Calculated properties

AlGe₂Sb (space group I4̄2d) (+1.6% biaxial (001) strain at constant perpendicular cell length) was studied in r2SCAN, where its lowest optical phonon frequency at Γ (imaginary shown as negative) equals 70.58 cm^-1.

Within HSE06, AlCuNiSc (space group F4̄3m) is found to have a lowest optical phonon frequency at Γ (imaginary shown as negative) of 91.60 cm^-1.

NbTa₂W₃ (space group P4/mmm) was studied in PBEsol, where its lowest optical phonon frequency at Γ (imaginary shown as negative) equals 70.86 cm^-1, its phonon contribution to the basal-plane electrical resistivity at 300 K equals 5.128 micro-ohm cm, its c-axis electron-phonon resistivity at 300 K equals 6.090 micro-ohm cm, its electron-phonon coupling constant λ equals 0.337 and its electron MFP at 300 K equals 14.05 nm.

Within MACE-MPA-0 (machine-learned potential), Mo₂Si₃Ti (space group Amm2) (+1.5% [010] uniaxial strain) is found to have a lowest optical phonon frequency at Γ (imaginary shown as negative) of 102.7 cm^-1.

Within HSE06, La3Zn2Ga (space group P4/mmm) (-1.5% biaxial strain in the (100) plane) is found to have a lowest optical phonon frequency at Γ (imaginary shown as negative) of 50.16 cm^-1.

Sb4AlNAs4 (space group I-4) (-1% uniaxial strain along [110]) was studied in PET-OMAD-S (machine-learned potential) (remark: doubtful: the cells may differ in a second way, such as a distortion that only some of them made, so their differences needn't come from the stated change), where its lowest optical phonon frequency at Γ (imaginary shown as negative) equals 51.97 cm^-1.

ordered GeS₀.₂Se₀.₄Te₀.₄ (space group R3m) was studied in PET-OMAD-S (machine-learned potential), where its lowest optical phonon frequency at Γ (imaginary shown as negative) equals 40.94 cm^-1.

Within r2SCAN, Al₂As₅B₂Ga (space group Imm2) is found to have a lowest optical phonon frequency at Γ (imaginary shown as negative) of 72.57 cm^-1, an isotropic average of the lattice thermal conductivity tensor at 300 K of 32.66 W m⁻¹ K⁻¹ and an average κ_L at 300 K (isotopically pure) of 33.58 W m⁻¹ K⁻¹.